Simulation summary

| formula | space group | functional | saturation magnetisation μ_0M_s [T] | DOS spin polarization at EF [%] |
|---|---|---|---|---|
| monoclinic Co₅Pd | C2/m, No. 12 | r2SCAN meta-GGA | 1.64 | -67 |
| orthorhombic Y₃NiGa₂ | Pnma, No. 62 | r2SCAN meta-GGA | 0.029 | -10 |